First-principles data

When LaFeSi (P4/nmm) is calculated with PET-OMat-S (machine-learned potential), the V/N is 20.3 Å³ per atom.